rev-vdW-DF2 run on adlayer of dmbd on Ru(10-15), 1.69 nm² cell, dmbd: 2,3-dimethylbutadiene (remark: not checked against measurements) finished: mean adsorption energy per adsorbate (negative if bound) (0.6 per nm²) = -3.16 eV, mean adsorption energy per adsorbate (negative if bound) (1.2 per nm²) = -3.07 eV, mean adsorption energy per adsorbate (negative if bound) (1.8 per nm²) = -2.96 eV, mean adsorption energy per adsorbate (negative if bound) (2.4 per nm²) = -2.77 eV, mean adsorption energy per adsorbate (negative if bound) (3.0 per nm²) = -2.14 eV
rev-vdW-DF2 run on C6H8 (1,3-cyclohexadiene) adlayer on Rh(111), 1.57 nm² cell, chd: 1,3-cyclohexadiene (remark: not checked against measurements; a forced packing, past saturation) finished: mean adsorption energy per adsorbate (negative if bound) (3.2 per nm²) = -1.62 eV
optB88-vdW//rev-vdW-DF2 run on an adlayer of NH3 on W(110), 1.14 nm² cell finished: mean adsorption energy per adsorbate (negative if bound) (0.9 per nm²) = -1.20 eV, mean adsorption energy per adsorbate (negative if bound) (3.5 per nm²) = -1.04 eV, mean adsorption energy per adsorbate (negative if bound) (5.3 per nm²) = -0.88 eV, mean adsorption energy per adsorbate (negative if bound) (7.0 per nm²) = -0.76 eV
rev-vdW-DF2 run on AlF/Ir(211), slab cell with a surface area of 1.09 nm² (remark: not checked against measurements; lies above a mixture of thinner and denser layers in rev-vdW-DF2) finished: mean adsorption energy per adsorbate (negative if bound) (3.7 per nm²) = -4.04 eV, mean adsorption energy per adsorbate (negative if bound) (7.3 per nm²) = -3.99 eV, mean adsorption energy per adsorbate (negative if bound) (9.1 per nm²) = -3.88 eV
rev-vdW-DF2 run on AlF adsorbed on Al/Rh-terminated RhAl(110), slab cell with a surface area of 1.01 nm² (remark: not checked against measurements) finished: mean adsorption energy per adsorbate (negative if bound) (1.0 per nm²) = -2.89 eV, mean adsorption energy per adsorbate (negative if bound) (4.0 per nm²) = -2.91 eV, mean adsorption energy per adsorbate (negative if bound) (5.9 per nm²) = -2.89 eV, mean adsorption energy per adsorbate (negative if bound) (7.9 per nm²) = -2.84 eV, mean adsorption energy per adsorbate (negative if bound) (9.9 per nm²) = -2.70 eV, mean adsorption energy per adsorbate (negative if bound) (10.9 per nm²) = -2.57 eV
rev-vdW-DF2 run on NH3 on Si-terminated t-MoSi2(112), slab cell with a surface area of 1.24 nm² (remark: not checked against measurements) finished: mean adsorption energy per adsorbate (negative if bound) (0.8 per nm²) = -0.94 eV, mean adsorption energy per adsorbate (negative if bound) (3.2 per nm²) = -0.64 eV, mean adsorption energy per adsorbate (negative if bound) (4.8 per nm²) = -0.51 eV
rev-vdW-DF2 run on NO adsorbed on Al/Co-terminated CoAl(110), slab cell with a surface area of 0.91 nm² (remark: not checked against measurements) finished: mean adsorption energy per adsorbate (negative if bound) (15.4 per nm²) = -1.74 eV, mean adsorption energy per adsorbate (negative if bound) (17.6 per nm²) = -1.48 eV
rev-vdW-DF2 run on an adlayer of CO on Si-terminated Mo5Si3(110), 1.01 nm² cell (remark: not checked against measurements) finished: mean adsorption energy per adsorbate (negative if bound) (11.9 per nm²) = -0.88 eV